Computed values

DFT (r2SCAN) run on rhombohedral MoO₃(112̄3) surface [R3̄] finished: surface energy = 0.51 J/m2
DFT (r2SCAN) run on hexagonal Ti₃N(101̄1) surface [P6₃22] finished: surface energy = 2.56 J/m2
DFT (r2SCAN) run on tetragonal Si₂C(1 0 0) surface [P4₃2₁2] (remark: may be polar) finished: surface energy = 1.73 J/m2
DFT (r2SCAN) run on ScMgRhSn [F-43m], (310) surface finished: surface energy = 0.95 J/m2
r2SCAN+rVV10 run on hexagonal Pt₃InAs(101̄2) surface [P6̄m2] finished: surface energy = 0.84 J/m2
DFT (r2SCAN) run on cubic HgS₂(2 0 1) surface [Pa3̄] (remark: perhaps lowered by a distortion) finished: surface energy = 0.20 J/m2
DFT (r2SCAN) run on Al3SiCN3 [Pmn21], (230) surface finished: surface energy = 2.12 J/m2
DFT (r2SCAN) run on orthorhombic Nb₆Si₅(0 3 1) surface [Ibam] finished: surface energy = 2.16 J/m2
DFT (r2SCAN) run on Hf4CN3 [P63mc], (10-12) surface finished: surface energy = 2.33 J/m2
DFT (r2SCAN) run on tetragonal V₂MoH(0 0 1) surface [I4̄m2] finished: surface energy = 2.66 J/m2
DFT (r2SCAN) run on rhombohedral SnGeTe₂(112̄0) surface [R3m] finished: surface energy = 0.35 J/m2
DFT (r2SCAN) run on Na2Pd5P3 [C2/c], (11-1) surface finished: surface energy = 0.68 J/m2